Computed values

cubic Ca6MoO8 in Fm-3m / PBEsol+DMFT / maximum dynamically screened moment of a d shell in the paramagnetic state 1.773 μ_B / maximum short-time (τ = 0) d-shell moment 2.121 μ_B
MgTeMoO6 in P21212, sheet, 2 layers / rVV10 / CBM depth below vacuum 5.1 eV
MgSc2SnO6, (10-10)-oriented slab, ca. 9 Å thick, in the ordered crystal's own setting, outermost Sc sites occupied by Ga / PBEsol / computed minimum direct band gap 1.183 eV
monoclinic TaSnPt2Se8 in Pm / LDA / density of states within about 0.4 eV of the Fermi energy 0.269 states/eV per atom